[HSE06 hybrid DFT] C on Si's site near the interface of nitrided SiO2 on the polar faces of 4H-SiC, 1.1 Å into the 4H-SiC from interface 2, the C face, (000-1), of 4H-SiC against nitrided SiO2, at a site bonded to 2 C + 2 N (remark: one site in one model; includes a wider rearrangement of the stack; its rebonding leaves an atom further out short of a bond; not converged with the cell's size; this method missed its lab check): effective Hubbard correlation energy U of the defect at charge +1 = 0.32 eV